{"formula": "TaRhCo", "sg": "P6_3/mmc", "xc": "DFT-r2SCAN", "lowest optical phonon frequency at Γ (imaginary shown as negative) [cm^-1]": 73.75}
{"formula": "MgCd3S3Se", "sg": "P3m1", "case": "at 3 GPa", "xc": "DFT-r2SCAN", "lowest optical phonon frequency at Γ (imaginary shown as negative) [cm^-1]": 29.14}
{"formula": "Ba3In2As3P", "sg": "C2", "case": "at 1 GPa", "xc": "DFT-r2SCAN", "lowest optical phonon frequency at Γ (imaginary shown as negative) [cm^-1]": 42.28}
{"formula": "KSrSb", "sg": "P6_3/mmc", "xc": "DFT-PBEsol", "lowest optical phonon frequency at Γ (imaginary shown as negative) [cm^-1]": 69.92, "Tr(κL)/3 at 300 K [W m⁻¹ K⁻¹]": 1.597, "lattice thermal conductivity perpendicular to the c axis at 300 K [W m⁻¹ K⁻¹]": 1.565, "lattice thermal conductivity parallel to c (300 K) [W m⁻¹ K⁻¹]": 1.662, "directionally averaged lattice thermal conductivity at 300 K without isotope scattering [W m⁻¹ K⁻¹]": 1.605}
{"formula": "CdIn2GeO6", "sg": "R-3", "xc": "DFT-PBEsol", "lowest optical phonon frequency at Γ (imaginary shown as negative) [cm^-1]": 90.22}
{"formula": "SnSi5C6", "sg": "P3m1", "case": "-2.4% biaxial strain in the (0001) plane", "xc": "DFT-r2SCAN", "lowest optical phonon frequency at Γ (imaginary shown as negative) [cm^-1]": 96.03, "Tr(κL)/3 at 300 K [W m⁻¹ K⁻¹]": 194.2, "lattice thermal conductivity perpendicular to the c axis at 300 K [W m⁻¹ K⁻¹]": 252.5, "directionally averaged lattice thermal conductivity at 300 K without isotope scattering [W m⁻¹ K⁻¹]": 245.3}
{"formula": "MgHgSe2", "sg": "P-4m2", "case": "+3.6% biaxial strain in the (001) plane", "xc": "DFT-r2SCAN", "lowest optical phonon frequency at Γ (imaginary shown as negative) [cm^-1]": 43.00, "Tr(κL)/3 at 300 K [W m⁻¹ K⁻¹]": 1.903, "lattice thermal conductivity perpendicular to the c axis at 300 K [W m⁻¹ K⁻¹]": 2.166, "lattice thermal conductivity parallel to c (300 K) [W m⁻¹ K⁻¹]": 1.377, "directionally averaged lattice thermal conductivity at 300 K without isotope scattering [W m⁻¹ K⁻¹]": 1.921}
{"formula": "In3Al2P3As2", "sg": "R3m", "xc": "PET-OMat-S+D3(BJ) (machine-learned potential)", "lowest optical phonon frequency at Γ (imaginary shown as negative) [cm^-1]": 35.62, "Tr(κL)/3 at 300 K [W m⁻¹ K⁻¹]": 15.45, "lattice thermal conductivity perpendicular to the c axis at 300 K [W m⁻¹ K⁻¹]": 19.21, "lattice thermal conductivity parallel to c (300 K) [W m⁻¹ K⁻¹]": 7.915, "directionally averaged lattice thermal conductivity at 300 K without isotope scattering [W m⁻¹ K⁻¹]": 15.47}